self-consistent phonons (a learned potential corrected by r2SCAN+rVV10, on DFT's structure as the potential relaxed it when warm) predicts that MgNa2H4 in I4/mmm (temperature: 300) has a lowest static phonon frequency in the supercell at room temperature (SCPH, r2SCAN-corrected potential) of -115 1/cm, a SCPH static frequency of the lowest cell-doubling phonon at room temperature with an r2SCAN-corrected MLIP of -111 1/cm, a static frequency of the lowest Γ-point optical phonon at room temperature from SCPH with an r2SCAN-corrected potential of 112 1/cm, an anharmonicity measure σ including zero-point motion at room temperature from SCPH with an r2SCAN-corrected potential of 0.39, a volume at room temperature from SCPH with an r2SCAN-corrected machine-learned potential of 12.76 Å^3/atom and a temperature above which the structure is dynamically stable by SCPH with a machine-learning potential corrected to r2SCAN of 860 K.
r²SCAN predicts that Sc4CS2 in Cmmm has a total magnetic moment per atom of 0.00 Bohr magnetons per atom.
rev-vdW-DF2 gives Bi2SI in R-3m an E_form of -0.30 eV/atom.
r²SCAN predicts that SnPbNa2F6 in R3 has a highest piezoelectric coupling k² for thickness-longitudinal vibration of 41.9 %, a maximum longitudinal piezoelectric stress coefficient of 1.52 C/m2, a highest e31,f of a substrate-clamped film of 1.98 C/m2, a maximum piezoelectric energy-harvesting FOM (e31,f)²/(ε_0ε_r) of 19.9 GPa, a hydrostatic piezoelectric charge coefficient of 32.6 pC/N and a minimum principal piezoelectric strain coefficient for a field along the polar axis of 9.9 pC/N.
r2SCAN+rVV10 gives ZrIBr in C2/m (remark: or more) a heaviest principal electron mass of 50 m₀.
r2SCAN+rVV10 gives rhombohedral perovskite lanthanum aluminum oxide a ρ of 6.57 g/cm^3, an energy relative to the most stable decomposition products of -104 meV/atom and an E_coh of 7.00 eV/atom. Measurements on LaAlO3 (R-3c) find a density of 6.51 g/cm³ (pseudocubic perovskite, single crystal, 298 K).
HSE gives IrSrLiH6 in F-43m a calculated band gap of 4.77 eV.
r²SCAN gives W3TaC4 in P-6m2 a V/N of 10.7 Å^3/atom.
r²SCAN predicts that NbSbSeS in P3m1 (wavelength: 633, thickness: 10) has a lowest plasma energy E_p over electric-field directions of 0.97 eV, a reflectance R at λ = 633 nm of 53 %, a plasmonic FOM (−Re ε/Im ε) at 633 nm of 0.10, a L* colour parameter of 74, an a* (CIE 1976 L*a*b*) of 4 and a colour coordinate b* of 2.
optB86b-vdW predicts that Bi2PbTe2Se2 in R-3m has a total magnetic moment per atom of 0.00 Bohr magnetons per atom.
HSE predicts that AlGaP2N4 in P1 has a calculated band gap of 3.09 eV.
GGA-PBEsol predicts that Ru2MgP2 in I4/mmm has an electrical resistivity of a square nanowire 8 nm wide at room temperature of 47.0 micro-ohm cm.